Computed values

| Crystal | Symmetry | Method | Result | experiment |
|---|---|---|---|---|
| tetragonal CaZn₂Al₂ | I4/mmm, #139 | r2SCAN | electron phonon coupling lambda 0.32; three lowest branches share of lambda 28 %; superconducting temperature 0.00 K; superconducting temperature anisotropic 0.00 K; Sommerfeld coefficient with phonon enhancement 5.2 mJ/(K² mol of formula units); states of both spins at Fermi level 0.33 per eV per atom | - |
| hexagonal LaNiZn | P6̄2m, #189 | r2SCAN | electron phonon coupling lambda 0.92; three lowest branches share of lambda 24 %; superconducting temperature 5.4 K; superconducting temperature anisotropic 5.6 K; superconducting temperature by McMillan's formula 5.6 K; superconducting temperature by Allen and Dynes formula 5.9 K | - |
| Ta4WMo | P4/mmm | PBEsol + spin-orbit coupling | electron phonon coupling lambda 0.54; three lowest branches share of lambda 31 %; superconducting temperature 1.5 K; superconducting temperature anisotropic 1.8 K; superconducting temperature by McMillan's formula 1.8 K; superconducting temperature by Allen and Dynes formula 1.8 K | - |
| rhombohedral ZnAl₃ | R3̄m, #166 | r2SCAN | electron phonon coupling lambda 0.44; three lowest branches share of lambda 28 %; superconducting temperature 0.72 K; superconducting temperature anisotropic 0.75 K; superconducting temperature by McMillan's formula 0.88 K; superconducting temperature by Allen and Dynes formula 0.89 K | - |
| tetragonal PrPt₃B | P4mm, #99 | r2SCAN | electron phonon coupling lambda 0.10; three lowest branches share of lambda 31 %; superconducting temperature without 4f moments 0.00 K; superconducting temperature anisotropic without 4f moments 0.00 K; Sommerfeld coefficient with phonon enhancement 1.5 mJ/(K² mol of formula units); states of both spins at Fermi level 0.11 per eV per atom | - |
| orthorhombic NbPdSi | Pnma, #62 | r2SCAN | electron phonon coupling lambda 0.55; three lowest branches share of lambda 17 %; superconducting temperature 2.2 K; superconducting temperature anisotropic 2.3 K; superconducting temperature by McMillan's formula 2.4 K; superconducting temperature by Allen and Dynes formula 2.4 K | - |
| CuAl2-type Ta₂Ni | - | r2SCAN | electron phonon coupling lambda 0.55; three lowest branches share of lambda 32 %; superconducting temperature 1.6 K; superconducting temperature anisotropic 1.8 K; superconducting temperature by McMillan's formula 1.8 K; superconducting temperature by Allen and Dynes formula 1.9 K | superconducting temperature = 0.9 K (C16) |
| orthorhombic Mo₃NiB₃ | Cmcm, #63 | r2SCAN | electron phonon coupling lambda 0.35; three lowest branches share of lambda 9 %; superconducting temperature 0.18 K; superconducting temperature anisotropic 0.22 K; superconducting temperature by McMillan's formula 0.20 K; superconducting temperature by Allen and Dynes formula 0.21 K | - |